First-principles data

With PBEsol (partly with r2SCAN force constants) + T-matrix and Boltzmann transport, we obtain for substitutional erbium on the aluminum site in wurtzite AlN [P6₃mc] (neutral point defects, number density 1·10²⁰ cm⁻³) (remark: the same calculation in r2SCAN missed its lab check) an average rate of phonon scattering by defects at 2 THz of 18 ns⁻¹, an average rate of phonon scattering by defects at 3 THz of 660 ns⁻¹, an average rate of phonon scattering by defects at 4 THz of 160 ns⁻¹, an average rate of phonon scattering by defects at 6 THz of 77 ns⁻¹, an average rate of phonon scattering by defects at 8 THz of 94 ns⁻¹ and an average rate of phonon scattering by defects at 12 THz of 73 ns⁻¹.

Calculations on a Cl atom (in Cl2Hf; bonded to Hf) of the adsorbed product of the step O-H* + O-HfCl3* → (O)2HfCl2* + HCl (earlier: HfCl4 binds at O-H and loses Cl as HCl) on hydroxylated monoclinic HfO₂(1̄11) surface (2.3 terminal OH/nm², 2.3 bridging OH/nm²) (surface coverage 0.76 nm⁻²) with r2SCAN ΔSCF on r2SCAN+rVV10 geometries (remark: not checked against measurements; the product may have lower forms) yield a Cl 2p3/2 binding energy shift relative to Cl bonded to Hf in gas-phase HfCl₄ of -1.88 eV, an initial-state contribution to the Cl 2p3/2 core-level shift relative to Cl bonded to Hf in gas-phase HfCl₄ of -1.01 eV and a Cl 2p3/2 BE shift due to final-state effects, referenced to Cl bound to Hf in HfCl₄ vapor of -0.87 eV.

With transition-state theory on r2SCAN+rVV10, we obtain for one NH3 molecule in densified a-SiO₂ (at the migration bottleneck of one glass model, inside a ring with 11 Si and 11 O members, centred 2.13 Å from the nearest atom before gas insertion, tightest contact 1.93 Å from guest H to host O) (remark: not checked against measurements; the glass is a bond-switching model; may hold only below about 10^5 Pa; a lower path may be missing; uncertain by an order of magnitude or more; a real film may be far more permeable) a log10 P at 25 °C for that cell (dilute-gas permeability P in mol/(m·s·Pa)) of -29.0.

With r2SCAN-D4//ωB97X-D3(BJ), we obtain for the gas-phase dissociation Fe(acac)2 → Fe(acac) + acac (acac: acetylacetonato) (remark: not checked against measurements; a ground state's spin is unsure) a bond dissociation energy at 0 K of 4.91 eV.

With HSE06 band edges on the r2SCAN+rVV10 line-up, we obtain for the short-circuited W(110)/Pca2_1-Hf₀.₅Zr₀.₅O₂(001)/W(110) heterostructure (8 cation planes thick, ordered alloy, bcc W strained to fit the film, abrupt single-domain model, polarization counted from cubic fluorite, with 1/2 O removed for each outermost cation at its top interface, polarized away from the top interface) (remark: this method missed its lab check) an electron Schottky barrier height with polarization pointing away from the interface of 2.04 eV, an electron barrier Φe at the interface with positive bound polarization charge of 2.34 eV, a Φp (P pointing away from the interface) of 3.74 eV and a hole Schottky barrier height with polarization pointing toward the interface of 3.44 eV.

Calculations on the gas-phase reaction Cu(dmap) + H2O → Cu(OH) + Hdmap (dmap: 1-dimethylamino-2-propoxo) with transition-state theory on CCSD(T)//PBE0-D3(BJ) (remark: not checked against measurements; the saddle lies below the separated products; a large T1 diagnostic; the reactants first form a complex; the barrier from the reactants' complex may be much higher) yield a log10(k_obs/s⁻¹) under pseudo-first-order conditions, 100 Pa co-reactant, 200 °C of -0.1, a log10(k_obs/s⁻¹) under pseudo-first-order conditions, 100 Pa co-reactant, 300 °C of 1.3 and a log10(k_obs/s⁻¹) under pseudo-first-order conditions, 100 Pa co-reactant, 400 °C of 2.2.

With LDA, we obtain for monoclinic (P21/c) HfO2 with Ni on 6.25% of the cation sites and compensating vacancies on 3.12% of the O sites (stress-free, one quasi-random Hf30Ni2O62 cell) (remark: not checked against measurements) a shortest pseudocubic lattice parameter of 5.053 Å, a middle pseudocubic lattice parameter of 5.114 Å and a longest pseudocubic lattice constant of 5.222 Å.

Calculations on an O vacancy in amorphous Ga-Zn oxide (Ga:Zn = 1:1) (162-atom sample no. 5, Fermi level at the conduction band minimum, against ½O2) with HSE06 (relaxed in HSE06) (remark: a learned potential made the glass; not checked against measurements; a lower path may be missing) yield a sum of the lowest formation energy and the long-range migration barrier, charge +2 of 5.05 eV.

Calculations on CuS2 [Pnnm] with RPBE + Boltzmann transport (remark: the same calculation in r2SCAN missed its lab check) yield a phonon-limited electron mean free path at 295 K along the a axis, calculated as ρλ divided by the phonon-limited resistivity of 4.34 nm, an EMFP at 295 K, ∥ b (ρλ product / phonon-limited resistivity) of 4.46 nm, a phonon-limited electron mean free path at 295 K along the c axis, calculated as ρλ divided by the phonon-limited resistivity of 4.36 nm, a current-weighted electron MFP along a at 295 K of 4.59 nm, a λe along b (current-weighted, T = 295 K) of 4.68 nm and a c-axis electron mean free path at 295 K (current-weighted average) of 4.72 nm.

Calculations on the reaction HfCl4 → HfCl4* (between the inhibitors) at a full inhibitor layer of butanal (bound by butanal → C4H7O* + ½ H2; 5.6 per nm²), less one molecule per cell, on TiN(100) (clean surface) (A = 1.78 nm², P = 10 Pa) with transition-state theory on optB88-vdW//r2SCAN+rVV10 (remark: not checked against measurements; from a constrained structure, not a true saddle; the top may be a constrained point on the way into the layer; with estimated vibrations) yield a log10 k_fwd (k_fwd in s⁻¹, adsorbed reactant) at 250 °C of 10.6.

With transition-state theory on optB88-vdW//r2SCAN+rVV10, we obtain for the reaction Mo(MeCp)(CO)2(NO) → Mo(MeCp)(CO)(NO)* + CO (Mo(MeCp)(CO)2(NO) = dicarbonyl(methylcyclopentadienyl)(nitrosyl)molybdenum) at a full inhibitor layer of acetylacetone (enol) (bound by Hacac + NH2* → C5H7O2* + NH3; 3.4 per nm²), less one molecule per cell, on amorphous Si3N4 with 4.3 NH2 and 4.3 NH per nm² (1.16 nm² cell, gas at 10 Pa) (remark: not checked against measurements; an unconfirmed saddle; its edge-sharing tetrahedra may be unusually reactive; one patch of a glass that a learned potential made; the slab has a lower form; with estimated vibrations) a log10(net TOF / s⁻¹) at 150 °C, without competing reactions of -18.7, a log10(net TOF / s⁻¹) at 250 °C, without competing reactions of -15.4 and a log10(net TOF / s⁻¹) at 350 °C, without competing reactions of -13.2.

With rev-vdW-DF2, we obtain for the dissociation step *CH₃C(CH)NC → *CH₃CCH + *CN on the (111) facet of NiSi terminated by both Ni and Si (remark: not checked against measurements; the surface itself rearranges) a reaction energy with each species adsorbed separately of -0.33 eV.

Calculations on an H atom (of a hydroxyl; nearest O at 0.970 and 2.47 Å; its O has Ga at 2.07 Å (which has 5 O), Zn at 2.15 Å (4 O), In at 2.46 Å (5 O)) at interstitial H (charge -1; as a hydroxyl; nearest metals Ga at 2.4 Å, Zn at 2.6 Å, In at 2.8 Å, Zn at 3.3 Å and Zn at 3.4 Å) in low-density amorphous InGaZnO₄ (4.75 g/cm³) with r²SCAN (remark: such values missed their lab check, which had only other elements; a learned potential made the glass; metals trap two of the electrons, and in HSE06 such forms are almost never as stable as charge +1; includes a lasting rearrangement of the glass) yield a C_Q (e²qQ/h) of ²H of 0.292 MHz and an EFG asymmetry parameter η of 0.03.

Calculations on the isolated neutral Sc–Sr diatomic system (lowest state found, impact parameter b = 0, vs. Ecm) with scalar-relativistic LDA (remark: not checked against measurements) yield a closest-approach distance at 1000 eV of 0.559 Å and a closest-approach distance at 3000 eV of 0.3851 Å.

Calculations on an inhibitor layer of 3-hexyne (bound by hexyne → C6H9* + ½ H2) on clean (0001) surface of cobalt (in-plane cell area 1.47 nm², areal density of 0.7 molecules/nm²) with r2SCAN+rVV10 yield a fractional surface coverage by the molecules' van der Waals spheres of 0.24, a largest gap diameter of 8.2 Å and a mean top-atom height of the adsorbed molecules above the surface of 4.5 Å.

With ωB97M-V//ωB97X-D3(BJ), we obtain for the gas-phase electron-impact dissociative ionization Ta(OH)₄ + e⁻ → OH⁺ + Ta(OH)₃ + 2e⁻ (remark: not checked against measurements) a minimum energy thermochemically required for the reaction at 0 K of 17.34 eV.

Calculations on AuInLi₂ [F4̄3m] ((111) surface orientation, in-plane transport direction orthogonal to [101̄], no grain boundaries, purely diffuse surface scattering) with r2SCAN + a Boltzmann size-effect model (remark: not checked against measurements; its bulk resistivity comes from a calculation that missed its lab check) yield a ρ_film (5 nm, 295 K) of 18.5 μΩ-cm, a ρ_film (10 nm, 295 K) of 13.7 μΩ-cm and a ρ_film (20 nm, 295 K) of 11.2 μΩ-cm.

Calculations on the complex formed by substitutional oxygen on the fluorine site and an interstitial hydrogen atom in fluorite CaF₂ (most stable geometry for each charge state) with HSE (remark: the pair may not be bound; an unsure charge correction; not checked against measurements) yield a dε(+2/+1)/dP, referenced to the VBM of -62 meV/GPa and a linear pressure coefficient of E_CBM − ε(+2/+1) of 138 meV/GPa.

With ωB97M-V/SMD//B3LYP-D4, we obtain for the breaking of the silicon-silicon bond in SiH₂(SiH₃)-SiH₃ (a molecular model of silicon) by H₃PO₄ under aqueous conditions (direct mechanism with no adduct intermediate, 3 additional explicit waters, etchant concentration 1 mol/L) (remark: this method missed its lab check) an activation free energy at 25 °C (largest rise from the reactants or any earlier minimum) of 133.5 kJ mol⁻¹, a decadic logarithm of the Eyring–Polanyi rate per bond in s⁻¹ at 25 °C with etchant at 1 mol dm⁻³ of -10.6 and a dilute-limit log k at 25 °C (k = second-order Eyring rate constant per bond in M⁻¹ s⁻¹) of -10.6.

With transition-state theory on optB88-vdW//r2SCAN+rVV10, we obtain for tetrakis(dimethylamido)hafnium adsorbed on a full inhibitor layer of acetylacetone (enol) (bound by Hacac → C5H7O2* + ½ H2; 2.7 per nm²) on bare W(110) (1.48 nm² cell, gas at 10 Pa) (remark: not checked against measurements; with estimated vibrations) a lg θeq for molecular adsorption at 250 °C, with no reactions considered of -7.1.

With r2SCAN-D4//ωB97X-D3(BJ), we obtain for the gas-phase electron-impact dissociative ionization Pt(PF₃)₃ + e⁻ → PF₃⁺ + Pt(PF₃)₂ + 2e⁻ (remark: not checked against measurements) a minimum energy thermochemically required for the reaction at 0 K of 12.52 eV.

With r2SCAN+rVV10, we obtain for Ti(NMe2)4 adsorbed on bare β-Ga2O3(010) (non-dissociative adsorption, θ = 0.73 nm⁻²) (remark: not checked against measurements; partly dissociated, with a bond stretched by over 18%; the surface is metastable, as it has a lower form; a bond of the surface opens) an Ead (negative values indicate attraction to the surface) of -4.92 eV.

With B3LYP-D4/C-PCM, we obtain for the second intermediate in the aqueous cleavage of the Si-O bond of Si(OSiH3)F2-OSiH3 (a cluster model of SiO2) by water (helped by HF) (3 further explicit waters, etchant at 1 mol/L, associative path; at this point: adduct) a length of the Si–O bond to the leaving group of 1.673 Å.

With a collision-limit estimate on r2SCAN-D4//PBE0-D3(BJ), we obtain for the gas-phase reaction NbCl5 → NbCl4 + Cl (remark: not checked against measurements) an upper-bound log10 k(p→∞) at 200 °C, with k in s⁻¹ of -16.0, an upper-bound log10 k(p→∞) at 300 °C, with k in s⁻¹ of -10.2 and an upper-bound log10 k(p→∞) at 400 °C, with k in s⁻¹ of -6.1.